V5Ni (P63/mmc), +1.8% shear strain between [1-100] and [0001] by AM05 -> average DOS within approximately ±0.4 eV of the Fermi level 1.196 states/eV per atom
Nb5MoC3N3 (P3m1) by HSE06 -> average DOS within approximately ±0.4 eV of the Fermi level 0.293 states/eV per atom
Pt2PdSe6 (P-31m), P-31m order with 67% unlike pairs by HSE06+D3(BJ) -> average DOS within approximately ±0.4 eV of the Fermi level 0.194 states/eV per atom
AsSSc4SeTe (Imma, #74), Imma ordered phase, 50% dissimilar pairs by LDA -> average DOS within approximately ±0.4 eV of the Fermi level 0.444 states/eV per atom, relative energy E_rel (reference: P2/m ordering) 0.438 meV atom⁻¹
NiS3Y (Pnma, #62), under biaxial strain of -2% in the (001) plane by PBEsol -> average DOS within approximately ±0.4 eV of the Fermi level 0.505 states/eV per atom, total energy per atom referenced to zero strain 1.115 meV atom⁻¹, mean biaxial stress (tension positive) -0.183 GPa
NbTa2W5 (Cmmm, #65) by HSE12s+SOC -> average DOS within approximately ±0.4 eV of the Fermi level 0.465 states/eV per atom
Cu3Mg2Si4Sr2Zn (Cm, #8) by PBEsol+D3 -> average DOS within approximately ±0.4 eV of the Fermi level 0.395 states/eV per atom
Cl6CoNi (P-31m, #162) by r²SCAN+rVV10 (remark: doubtful: the average over energy may be far from the value at the Fermi level itself, and can even change the other way) -> average DOS within approximately ±0.4 eV of the Fermi level 0.457 states/eV per atom
ordered Hf0.125Zr0.125Ti0.75N (Fmmm, #69), sheared by +4.5% between the [100] and [010] axes by PBEsol -> average DOS within approximately ±0.4 eV of the Fermi level 0.395 states/eV per atom, total energy per atom referenced to zero strain 10.03 meV atom⁻¹, shear component of the stress tensor 7.142 GPa
Y4CuO7 (C2/m) by r²SCAN+rVV10 -> average DOS within approximately ±0.4 eV of the Fermi level 0.063 states/eV per atom
CoFeSi (Pnma, #62), at a pressure of 5 GPa by HISS (remark: doubtful: the run may have ended in a false, metastable or unconverged electronic or spin state) -> average DOS within approximately ±0.4 eV of the Fermi level 0.261 states/eV per atom, DOS spin polarization near E_F -29.18 %, largest local magnetic moment (spin contribution) 2.855 μ_B
HfTi2N3 (C2/m), +1% biaxial strain in the (010) plane, other dimensions held by LDA -> average DOS within approximately ±0.4 eV of the Fermi level 0.381 states/eV per atom, total energy per atom referenced to zero strain 4.613 meV atom⁻¹, mean biaxial stress (tension positive) 7.081 GPa
MnF3 (Pm-3m), spins alternating (111) planes by vdW-DF-cx -> average DOS within approximately ±0.4 eV of the Fermi level 0.546 states/eV per atom, largest local magnetic moment (spin contribution) 3.335 μ_B; vs experimental value: MnF3 (monoclinic, C2/c): ordered moment = 4 μB (for Mn, 4.2 K)
CoSiV (Pnma, #62), sheared by +3.6% between the [100] and [010] axes by r²SCAN -> average DOS within approximately ±0.4 eV of the Fermi level 0.626 states/eV per atom, total energy per atom referenced to zero strain 8.139 meV atom⁻¹, shear component of the stress tensor 6.131 GPa
AlMo5Ni6 (Immm, #71), constrained to the Fe5Ni6Al lattice by TM -> average DOS within approximately ±0.4 eV of the Fermi level 0.800 states/eV per atom
TaNb3As4Se4 (C2), at 5 GPa by HSEsol -> average DOS within approximately ±0.4 eV of the Fermi level 0.401 states/eV per atom
Sc3In3Sb2Te4 (P-1) by r²SCAN -> average DOS within approximately ±0.4 eV of the Fermi level 0.262 states/eV per atom
Bi2NiO6 (Pnnm, #58) by vdW-DF3-opt1 -> average DOS within approximately ±0.4 eV of the Fermi level 0.297 states/eV per atom
Mo5Ta6W (Immm, #71) by PBEsol -> average DOS within approximately ±0.4 eV of the Fermi level 0.729 states/eV per atom, polycrystalline shear modulus in the Voigt-Reuss-Hill approximation 86.48 GPa, E_VRH 232.6 GPa, VRH Poisson's ratio 0.345, longitudinal wave velocity of the polycrystalline aggregate 4.964 km/s, polycrystalline shear wave velocity 2.417 km/s
ordered Na0.5Li0.5BaNb2O6 (I4/mmm, #139) by PBEsol -> average DOS within approximately ±0.4 eV of the Fermi level 0.173 states/eV per atom
Rh2CoBi (I4/mmm), spins up-up-down by HSE12s -> average DOS within approximately ±0.4 eV of the Fermi level 0.271 states/eV per atom, DOS spin polarization near E_F -2.32 %, largest local magnetic moment (spin contribution) 2.569 μ_B
ScAl5As5Se (P1) by r²SCAN+SOC -> average DOS within approximately ±0.4 eV of the Fermi level 0.160 states/eV per atom
V2IrCo (R-3m) by HSE06 (remark: not the ground state) -> average DOS within approximately ±0.4 eV of the Fermi level 0.528 states/eV per atom, DOS spin polarization near E_F 52.30 %, largest local magnetic moment (spin contribution) 2.025 μ_B
Mo8TaW2 (C2/m, #12) by HLE17 -> average DOS within approximately ±0.4 eV of the Fermi level 0.654 states/eV per atom